First-principles data

compound; space group; system; experiment; method; remark; result
orthorhombic WO2Cl2; #26; ε_biax = -3% in the (100) plane; -; DFT-LDA; -; volume per atom 21.1 Å³/atom
trigonal PtTe2; #164; +1% [11-20] uniaxial strain; -; DFT-LDA; -; "N(E) within ~0.2 eV of EF 0.425 states/eV per atom; average electron speed at the Fermi level 6.011 10⁵ m/s; strain energy Es 0.699 meV per atom; uniaxial stress (tension positive) 1.034 GPa"
full-Heusler AlFe2Ta; -; ε_biax = +2.4% in the (110) plane; -; r²SCAN; without LO-TO splitting; highest phonon wavenumber at q = 0 (without LO–TO splitting) 350 cm⁻¹
Ga2Al4N3As3; Cm; -; -; PET-MAD-S 1.6 (machine-learned potential); -; "arithmetic mean of the Voigt and Reuss shear moduli 54.21 GPa; Hill Young's modulus EH 137.5 GPa; ν_VRH 0.268; longitudinal acoustic velocity (polycrystalline average) 6.214 km s⁻¹; polycrystalline transverse sound velocity 3.499 km s⁻¹; Debye temperature from elastic wave velocities 459.3 K"
monoclinic As3PSe6; #6; -; -; r²SCAN+D3(BJ); -; lowest optical-branch frequency at the BZ center (negative for an imaginary mode) 47.57 cm⁻¹
tetragonal ZnLa2Ca; #123; -; -; r²SCAN; -; volume per atom 34.0 Å³/atom
orthorhombic CoFe3B2; #42; -; -; HSEsol; -; calculated band gap 0.00 eV
Lu2S2BrI; Pmm2; -; -; rVV10; without LO-TO splitting; highest phonon wavenumber at q = 0 (without LO–TO splitting) 315 cm⁻¹
tetragonal Al5Cu4Rh; #83; -; -; LAK; -; formation energy -0.40 eV atom⁻¹
inverse perovskite SnSr3O; -; -; -; r²SCAN+SOC; -; volume per atom 27.2 Å³/atom
rhombohedral NiCoGe4; #166; -; -; HSE; -; formation energy -0.08 eV atom⁻¹
AlRu2B2; P4/mbm; -; -; r²SCAN+SOC; -; calculated band gap 0.00 eV
orthorhombic SiTe; #36; -; SiTe (amorphous): optical gap = 1.24 eV (mobility edge to mobility edge transition, pump-probe reflectivity); HSE; -; calculated band gap 1.02 eV
orthorhombic Zn3Ru2CuTi6; #65; -; -; GGA-PBEsol; -; calculated band gap 0.00 eV
cubic InRu2Hf; #225; -; -; TM; -; formation energy -0.47 eV atom⁻¹
L21 Co2FeGe; -; ε = +2.4% along [110], all other strain components zero; -; GGA-PBEsol; -; lowest optical-branch frequency at the BZ center (negative for an imaginary mode) 187.0 cm⁻¹